First-principles data

LDA run on SbBN2 (P-3m1), O substituting for N (next to 3 Sb), 1 in 16 (remark: doubtful) finished: net spin moment of the cell = 0.000 μB, largest spin moment on one atom = 0.000 μB
PBE+D3(BJ) run on GeSi2N4 (P21/m), (010) surface, 7.4 Å film (remark: doubtful: it includes the strain energy of another functional's geometry) finished: surface energy = 2.72 J/m2
PBE0@PBE run on In₈Te₂Se₅S (Pm), freestanding sheet, 1 monolayer finished: theoretical band gap = 2.93 eV
GGA-PBE run on Ge₃C (P4̄m2) finished: lattice constant a = 3.644 Å, lattice constant c = 5.297 Å
LDA run on MnFeCo₂ (P4mm) (remark: doubtful: it includes the strain energy of another functional's geometry) finished: formation energy = 0.00 eV/atom
PET-OMAD-S (machine-learned potential) run on Hg₂SSe (P3m1) finished: formation energy = -0.19 eV/atom
optB86b-vdW run on orthorhombic SrCuO₂, (001) surface, film thickness 6.0 Å (remark: doubtful: it includes the strain energy of another functional's geometry) finished: surface energy = 1.15 J/m2
GGA-PBEsol run on pyrite-type CuSe₂, (001) surface, film thickness 6.0 Å finished: density of states within about 0.2 eV of the Fermi level = 0.837 states/eV per atom
GGA-PBE run on Co3NiSi8 (Pmmm), Ge substituting for Si (next to 4 Co), 1 in 16 finished: lattice constant a = 3.821 Å, lattice constant b = 5.392 Å, lattice constant c = 7.593 Å, mean distance from the doped site to its 4 nearest neighbours = 2.374 Å, change in volume per atom = 1.011 %
PET-OMAD-S+D3(BJ) (machine-learned potential) run on C, substitutional nitrogen (N_{C}) in a sheet, site fraction 1/54 finished: substitution energy = 0.08 eV
GGA-PBEsol run on Nb₄V₂C₃N₃ (C2/m) finished: shortest distance between two atoms = 2.035 Å
AM05 run on InAl3 (P63/mmc), (0001) surface, 5.1 Å film (remark: doubtful) finished: density of states within about 0.2 eV of the Fermi level = 0.502 states/eV per atom